{"compound": "Ga4Te3Se", "space_group": "#156", "system": "ε_biax = +0.75% in the (0001) plane", "method": "PBE+D3(BJ)", "lattice parameter along the a axis [Å]": 4.037, "unit-cell edge length c [Å]": 16.39, "ρ [g/cm³]": 5.317, "mean nearest-neighbour distance [Å]": 2.545, "shortest bond length from Te to its first coordination sphere [Å]": 2.666, "maximum first-shell Te–neighbour separation r_max [Å]": 2.670}